DFT results

| compound | method | remark | result |
|---|---|---|---|
| Im-3 IrP3(110) on Fm-3m Mg2Sn(110) | r2SCAN+rVV10 | - | work of separation 1.92 J/m²; shortest distance across 2.49 Å; interface dipole 0.46 eV |
| CdGeAs2(100) (I-42d) grown on MgMoN2(10-12) (P6_3/mmc) | r2SCAN+rVV10 | - | work of separation 1.60 J/m²; shortest distance across 1.91 Å; interface dipole 0.16 eV |
| ScPt(110) (Pm-3m) grown on CaSb2O6(11-20) (P-31m) | r2SCAN+rVV10 | - | shortest distance across 1.95 Å; interface dipole -1.25 eV |
| bilayer MoCl3 | r2SCAN+rVV10 | - | work of separation 0.219 J/m²; shear stiffness 11.4 GPa/nm; gap between the layers' outermost nuclei 2.658 Å |
| AgAlTe2(110) (I-42d) contacted by PtSi(011) (Pnma) | r2SCAN+rVV10 with HSE06 band edges | this method failed a lab check: a barrier's change between two metals on one substrate | electron barrier 1.10 eV; hole barrier 0.86 eV |
| Hf2Te(001) (C2/m) grown on Ag3AsSe3(11-20) (R3c) | r2SCAN+rVV10 | - | shortest distance across 2.69 Å; interface dipole -1.23 eV |
| amorphous Nb0.6Be0.4O1.63N0.18 on GaN | dielectric-dependent PBE0 | a learned potential made the glass | calculated insulator gap 4.738 eV |
| In2Se3-tet on ZrSeS | r2SCAN+rVV10 | - | binding energy 12.87 meV/Å²; spacing 3.371 Å; interface dipole -0.123 eV |
| LaScO3/BaSnO3 heterostructure grown on BaSnO3(001) | a dielectric-dependent hybrid+SOC | - | hole barrier from the first layer into the second 0.493 eV; calculated first layer's gap 6.044 eV; calculated second layer's gap 3.031 eV |
| IrTe2 on 4H-SiC(000-1) | r²SCAN | - | interface energy 1.00 J/m² |
| LaAlO3(110) (Pm-3m) grown on CaMnO3(001) (Pnma) | r2SCAN+rVV10 | - | work of separation 3.57 J/m²; shortest distance across 1.88 Å; interface dipole 0.35 eV |
| film of AgTc on amorphous HfO2 | r2SCAN with HSE06 band edges | a learned potential made the glass; doubtful | hole barrier 3.851 eV |
| V3Rh on top of GaN(000-1) | r2SCAN with HSE06 band edges | this method failed its lab check | electron barrier 1.06 eV; hole barrier 2.09 eV |
| Bi(01-12) (R-3m) grown on Zn2SiO4(11-20) (R-3) | r2SCAN+rVV10 | this method failed a lab check: work of separation | work of separation 0.63 J/m² |
| Ag(111)–ZnGa2O4(001) interface | r2SCAN+rVV10 | this method failed a lab check: a work of adhesion's change between two substrates | work of separation 1.00 J/m²; work of adhesion (at most twice the metal's surface energy) 1.00 J/m²; contact angle 101 degrees |
| Lu3W on amorphous ZrO2 | r2SCAN with HSE06 band edges | a learned potential made the glass; doubtful | hole barrier 4.336 eV |